DFT results

crystal; symmetry; system; functional; remark; result
2H-WS2; -; +2.25% shear strain between [11-20] and [0001]; GFN1-xTB (tight binding); doubtful: it relaxed to a cell whose proportions differ from the given one's by over 8%; lowest optical phonon at the zone centre (negative if imaginary) 21.98 cm⁻¹
Hf3Sr2S8; C2/m, no. 12; at 6 GPa; PBEsol; -; "lowest optical phonon at the zone centre (negative if imaginary) 58.80 cm⁻¹; mean electronic relative permittivity 7.433; long-wavelength refractive index (mean over directions) 2.726"